Calculated properties

Q: What does rMS-RPBEl give for Ga2Al2N3As [No. 156]?
A: The computed band gap is 0.00 eV.

Q: What does TM give for β-cobalt pyroarsenate (P = 15 GPa) (remark: doubtful: the result may owe much to the strain of another method's geometry)?
A: The computed band gap is 1.19 eV.

Q: What does r²SCAN give for HfS2Br2 [No. 2]?
A: The computed band gap is 1.92 eV.

Task: estimate the DSH result for iron pyrite (FeS2) (P = 5 GPa).
Answer: computed band gap 2.40 eV

Q: What does r2SCAN+D4 give for Ga4BAs5 [No. 119] (uniaxially strained by +2% along [100], zero transverse strain)?
A: The computed band gap is 0.64 eV.

Q: What does r2SCAN0+SOC give for AgInAt4 [No. 82] ((001) in-plane biaxial strain of +1.6%)?
A: The computed band gap is 2.14 eV.

Task: estimate the HSE06 result for Cs2PbF6 [No. 164] (P = 4.5 GPa).
Answer: computed band gap 5.93 eV

Task: estimate the DD-r2SCANH result for Ga2GeTe [I-42d].
Answer: computed band gap 1.00 eV